When the neutral copper vacancy (V_Cu) in Cu3Gd3Sb4 (space group I-43d) (40-atom cell) is calculated with HSE (remark: doubtful: the k-mesh, or the interpolation on it, may be too coarse), the net spin magnetic moment per cell is 85 μB.